DFT results

1. K2AcBiS4 [P2/m, #10]: r²SCAN ΔEf -1.6 eV/atom
2. CrCo8 [I4/mmm, #139]: r²SCAN ΔEf 0.1 eV/atom
3. K2TiPoO6 [Fm-3m, #225]: r²SCAN ΔEf -1.9 eV/atom
4. YIrAl [P-62m]: GGA-PBEsol ΔEf -0.9 eV/atom
5. La4Ir3Zn [Pmm2]: PET-OMat-S (machine-learned potential) ΔEf -0.6 eV/atom
6. TaNb5C3Se6 [Cm, #8]: HSE06+D3(BJ) ΔEf -0.9 eV/atom
7. HfAlPd6 [P4/mmm, #123]: PET-OMat-S (machine-learned potential) ΔEf -0.8 eV/atom
8. C5H8NO3PS [P21/c]: r2SCAN+D3(BJ) ΔEf -0.6 eV/atom
9. CrFe3Te4 [P-43m, #215]: optB88-vdW (remark: doubtful: it includes the strain energy of another functional's geometry) ΔEf 0.1 eV/atom
10. ZrAgGe2 [P4/nmm, #129]: HSE (remark: doubtful: it includes the strain energy of another functional's geometry) ΔEf -0.4 eV/atom
11. Ge2TiCl7F [Cm]: rev-vdW-DF2 ΔEf -1.5 eV/atom
12. TiZnIn [P63/mmc, #194]: r2SCAN+D3(BJ)-ATM ΔEf -0.2 eV/atom
13. Ba4Zn6TlGaSn8 [I-42m, #121]: rev-vdW-DF2 (remark: doubtful: it includes the strain energy of another functional's geometry) ΔEf -0.4 eV/atom
14. SrCa3Ir2Ag2N2 [Fmmm, #69]: vdW-DF2 ΔEf -0.8 eV/atom
15. NaAlW2O8 [P-3m1, #164]: MS0 ΔEf -2.4 eV/atom
16. HgCu5 [Amm2, #38]: BEEF-vdW ΔEf 0.2 eV/atom
17. CaAgGa3 [I-4m2]: OFR2 ΔEf -0.4 eV/atom
18. TiNb4Mo [F-43m, #216]: RPA@r2SCAN ΔEf 0.3 eV/atom
19. BaMgAg5P2 [P4/mmm, #123]: DFT-LDA (remark: doubtful: it includes the strain energy of another functional's geometry) ΔEf -0.4 eV/atom
20. OsPt4Ni3 [I4/mmm, #139]: MACE-MPA-0 (machine-learned potential) ΔEf 0.0 eV/atom
21. Bi6S2Te7 [C2/m, #12]: r2SCAN+D3(BJ) ΔEf -0.3 eV/atom
22. W2Ti2S3Te5 [P3m1, #156]: HSE (remark: doubtful: it includes the strain energy of another functional's geometry) ΔEf -0.6 eV/atom
23. Au8Cd3 [C2/m, #12]: TM (remark: doubtful: it includes the strain energy of another functional's geometry) ΔEf -0.1 eV/atom
24. TaAlCo4Mo2 [P-4m2, #115]: PET-OMat-S (machine-learned potential) ΔEf 0.0 eV/atom